Computed values

Compound, Symmetry, Case, Functional, Remark, Result
beta-trisilicon tetranitride, -, "defect pair of a Ti atom occupying a Si lattice site and H at an interstitial site (Ti_Si–H_i), charge 0, Cs symmetry, local vibrational mode: the 3rd highest of 3, mostly of atoms other than the defect's H, in a phonon gap", DFT-r2SCAN, -, "modal KE fraction (N neighbour, 1.03 Å from defect H) 0.51; mode kinetic energy fraction on the larger contributor of 2 nearby Si atoms 0.13; fraction of the mode's kinetic energy on a nearby Si atom (smaller contribution of 2 such atoms) 0.12; mode kinetic energy fraction on the defect H 0.10"
bixbyite diindium trioxide, Ia-3, "P atom occupying an In lattice site (PIn), charge +2, C2 symmetry, local vibrational mode: the 2nd highest of 4", DFT-r2SCAN, -, mode kinetic energy fraction on the defect P 0.43; fractional contribution to the mode's kinetic energy from the larger contributor of 2 oxygen atoms 1.59 Å from the defect's phosphorus 0.14; kinetic energy distribution (KED) fraction for the more weakly contributing of 2 O atoms located 1.59 Å from the defect P 0.14; fractional contribution to the mode's kinetic energy from the larger contributor of 2 oxygen atoms 1.56 Å from the defect's phosphorus 0.12; kinetic energy distribution (KED) fraction for the more weakly contributing of 2 O atoms located 1.56 Å from the defect P 0.12; angle of the mode eigenvector to a ⟨100⟩ axis at the defect's phosphorus atom 0 deg
alpha-quartz silicon(IV) oxide, P3221, "defect pair of F at an interstitial site and H at an interstitial site (F_i–H_i), charge 0, C1 symmetry, local vibrational mode: the 2nd highest of 3, a bend or wag of H across its bond to O, in a phonon gap", DFT-r2SCAN, "less sure, as it changed much in a smaller cell", "mode kinetic energy fraction on the defect H 0.81; modal KE fraction (O neighbour, 0.97 Å from defect H) 0.05; fraction of the mode's kinetic energy on a nearby Si atom 0.04; angle between the c axis and the displacement of the defect H atom 45 deg"
monoclinic zirconium(IV) oxide, P21/c, "N at an interstitial site (N_i), charge +1, C1 symmetry, local vibrational mode: the only one", DFT-r2SCAN, -, "mode kinetic energy fraction on the defect N 0.53; modal KE fraction (O neighbour, 1.45 Å from defect N) 0.32; modal KE fraction (O neighbour, 1.51 Å from defect N) 0.12"